[DFT (LDA)] BaGe2 (space group #164), cell parameters taken from BaSi2: DOS near E_F (about ±0.2 eV) = 0.136 states/eV per atom
[N12] Y2Ir2Li (space group #71): DOS near E_F (about ±0.2 eV) = 0.438 states/eV per atom
[DFT (LDA)] W3Ga (space group Pm-3n): DOS near E_F (about ±0.2 eV) = 0.371 states/eV per atom
[AM05] TiNi2Si (space group #194), cell parameters taken from ScNi2Si: DOS near E_F (about ±0.2 eV) = 0.843 states/eV per atom
[DFT (r2SCAN)] WPtRh (space group #129): DOS near E_F (about ±0.2 eV) = 1.039 states/eV per atom
[r2SCAN+rVV10] LaRhGe3 (space group #107), cell parameters taken from LaCoGe3: DOS near E_F (about ±0.2 eV) = 0.293 states/eV per atom
[SCAN+rVV10] CaAgGaAl2 (space group #107): DOS near E_F (about ±0.2 eV) = 0.317 states/eV per atom
[HISS] CaHf2Ir2 (space group #139), cell parameters taken from CaNb2Ir2: DOS near E_F (about ±0.2 eV) = 0.525 states/eV per atom
[MS-PBEl] MnGaGe (space group #129): DOS near E_F (about ±0.2 eV) = 0.417 states/eV per atom, spin polarization P close to the Fermi level = 46.85 %, largest single-site spin moment (m_max) = 2.511 μB; vs observed: ordered moment 1.66 μB (Cu2Sb type, for Mn, M(I) site)
[WC] BaIrGe (space group P4/nmm), +3% biaxial strain in the (001) plane: DOS near E_F (about ±0.2 eV) = 0.627 states/eV per atom
[r2SCAN+SOC] Ir2Ni (space group #164), under uniaxial strain of +2% in the [11-20] direction: DOS near E_F (about ±0.2 eV) = 1.121 states/eV per atom, largest single-site spin moment (m_max) = 0.507 μB, maximum absolute m_orb over all atomic sites = 0.017 μB
[PBEsol+SOC] Sr4ZnAu (space group #123): DOS near E_F (about ±0.2 eV) = 1.263 states/eV per atom
[TM] PdSi (space group Pm-3m): DOS near E_F (about ±0.2 eV) = 0.329 states/eV per atom, average electron speed at the Fermi level = 9.238 10⁵ m/s
[LDA (VWN)] ZnLa2 (space group P4/mmm): DOS near E_F (about ±0.2 eV) = 1.266 states/eV per atom
[PBEsol+SOC] Ti6PdSb (space group #200): DOS near E_F (about ±0.2 eV) = 1.026 states/eV per atom
[hybrid DFT (HSE06)] NbO (space group #221), +2% biaxial strain parallel to (110): DOS near E_F (about ±0.2 eV) = 0.235 states/eV per atom, strain-induced change in total energy = 15.77 meV atom⁻¹, mean in-plane stress σ_∥ (positive = tensile) = 10.00 GPa